DFT results

Si in Fd-3m, (100) cleavage with Bi replacing Si atoms at the fracture plane, 1.69 Bi atoms/nm² (1 per 4 primitive surface cells), charge-neutral supercell, cleaved between atomic layers 1.36 Å apart | PBEsol on rescaled r2SCAN geometries (remark: not checked against measurements; may be of another magnetic state) | change in the rigid work of separation per Bi atom (from the pure crystal's): -3.20 eV | peak traction (in rigid separation, estimated at r2SCAN's peak opening): 25.9 GPa | relative change in the peak traction (from the pure crystal's, estimated at r2SCAN's peak opening): -13.9 %